First-principles data

formula  case  theory  ⟨d(Cu-Cu)⟩ to the surface before the kick [Å]  mean Cu-H bond length between it and the substrate before the kick [Å]  mean H-Cu bond length between it and the substrate before the kick [Å]  d_Cu–H (intragroup, before kick) [Å]  Σq_Bader of the group before the kick [e]  q_Bader of the kicked Cu (before the kick) [e]
pristine Cu(111) after an uptake of 13.7 H atoms nm⁻²  recoil ejection of CuH from the surface, whole CuH group kicked away from the surface along its normal, ligands shared with neighbours included, 9 Cu-Cu, 2 Cu-H and 2 H-Cu surface bonds, Cu 0.79 Å below the topmost atom, 0.66 nm² slab cell at 0 K  r2SCAN meta-GGA  2.58  1.74  1.69  1.74  0.00  0.25